DFT results

- NbPt2Al3 (space group P4/mmm): PET-OMAD-S (machine-learned potential) bulk modulus 171 GPa
- Y2Co2Te (space group P-6m2): PBEsol bulk modulus 95 GPa
- Mg2SeTe (space group R-3m): PET-MAD-S 1.6 (machine-learned potential) bulk modulus 55 GPa
- MgScPdCu (space group F-43m): MACE-MPA-0 (machine-learned potential) bulk modulus 77 GPa
- MgZnSe2 (space group I-42d): PET-OMat-S (machine-learned potential) bulk modulus 50 GPa
- Al4P3N (space group Pm-3m): HISS bulk modulus 141 GPa
- SrPbP (space group P4/nmm): MACE-MPA-0 (machine-learned potential) bulk modulus 31 GPa
- Ag2CaSrCl6 (space group R3): MACE-MPA-0 (machine-learned potential) bulk modulus 31 GPa
- LiCaN (space group P42/mmc): PET-OMat-S (machine-learned potential) bulk modulus 64 GPa
- Pt9Al2In (space group P-3m1): PET-OMat-S (machine-learned potential) bulk modulus 202 GPa
- InAl3Bi4 (space group P3m1): r²SCAN bulk modulus 42 GPa
- BaSrNb2O6 (space group Fm-3m): PBEsol bulk modulus 189 GPa
- Pd3Al (space group P4/mbm): EAM (force field) (remark: doubtful) bulk modulus 153 GPa
- Co2TaSi2 (space group I4/mmm): PBEsol bulk modulus 233 GPa
- Ca2Cu3Sb (space group R-3m): MACE-MPA-0 (machine-learned potential) (remark: doubtful: it relaxed to a cell whose proportions differ from the given one's by over 8%) bulk modulus 46 GPa
- Hf4GaSi (space group I422): HSE06 bulk modulus 136 GPa
- Zn6SSeTe4 (space group P3m1): PET-MAD-S 1.6 (machine-learned potential) bulk modulus 53 GPa
- MgAuPdZn (space group F-43m): PBEsol bulk modulus 124 GPa
- AlIn2B2As5 (space group Cm): PET-MAD-S 1.6 (machine-learned potential) bulk modulus 78 GPa
- VAu (space group P4/nmm): r²SCAN (remark: doubtful) bulk modulus 176 GPa
- ZnGa4P4S (space group R3m): PET-OMAD-S (machine-learned potential) bulk modulus 77 GPa
- Ru2CuAl (space group Fm-3m): PET-OMat-S (machine-learned potential) bulk modulus 200 GPa
- rock-salt yttrium monoantimonide: LDA bulk modulus 69 GPa; vs expt.: bulk modulus = 58 GPa
- TaTi2Al4 (space group I4/mmm): PET-MAD-S 1.6 (machine-learned potential) bulk modulus 119 GPa